DFT results

HSE12s gives SrNi2As2 (space group I4/mmm, tetragonal) (biaxial ε_∥ = +3%, (100) plane) a lowest q = 0 optical phonon frequency ν_opt (minus sign if imaginary) of -38.32 1/cm.
PBEsol gives K4ZnBi2 (space group R-3m, rhombohedral) a formation energy of -0.34 eV atom⁻¹.